Calculated properties

Compound	Space group	System	Theory	Remark	Result
1T-PdS2	P-3m1, trigonal	-	r²SCAN+D3(BJ)	-	softest optical mode frequency at q = 0 (negative if unstable) 257.7 1/cm
B1 C1 In2 Ni4 Rh2	I4/mmm, tetragonal	-	DFT (PBEsol)	-	softest optical mode frequency at q = 0 (negative if unstable) 21.64 1/cm
Be1 Mg3 S1 Se1 Te2	Cm, monoclinic	-	DFT (PBEsol)	-	cell volume per atom 25.8 Å³/atom
Be1 S2 Zn1	I-42d, tetragonal	-	PET-OMAD-S (machine-learned potential)	-	cell volume per atom 16.5 Å³/atom
Ge1 Pb1 Si3	R3m, rhombohedral	using the SnGeSi3 cell parameters	DFT (PBEsol)	-	DOS near EF (about ±0.2 eV) 0.128 states/eV per atom
ordered Mo0.375W0.625	Pmm2, orthorhombic	-	BLYP	-	theoretical band gap Eg 0.00 eV
Ba1 Mg2 N2	P-3m1, trigonal	-	DD-RSH-CAM	-	theoretical min. direct gap 2.469 eV
Ag2 Au1 Ca3 Pt3 Sr3	C2, monoclinic	biaxial ε∥ = +2.4%, (100) plane	r2SCAN meta-GGA	-	cell volume per atom 27.1 Å³/atom
Se1 Te2	R3m, rhombohedral	-	rev-vdW-DF2	doubtful: two programs disagree under rev-vdW-DF2	lattice thermal conductivity (κxx + κyy + κzz)/3 at room temperature 2.980 W/(m·K); lattice thermal conductivity κ⊥ (normal to c) at room temperature 3.943 W/(m·K); κL,c(300 K) 1.054 W/(m·K); mean κ_lat of the monoisotopic crystal at room temperature 3.010 W/(m·K)
ScIn2N3	P3m1	+2% biaxial strain in the (0001) plane	r2SCAN meta-GGA	-	lattice parameter a 3.588 angstrom; unit-cell parameter c 8.422 angstrom; crystallographic density Dx 5.599 g/cm³; ⟨dNN⟩ 2.142 angstrom; d_min(In–first shell) 2.167 angstrom; longest In–neighbour distance in the first coordination sphere 2.189 angstrom
Al1 Cu2 Ga1 Se4	I-42m, tetragonal	-	DFT (PBEsol)	doubtful: the gap is so narrow that the bands may be inverted	conduction-band effective mass 0.05 m_0
K2 La2 S1 Se3	P3m1, trigonal	-	DFT (PBEsol)	doubtful	orientationally averaged effective hole mass (harmonic average) 0.790 m_0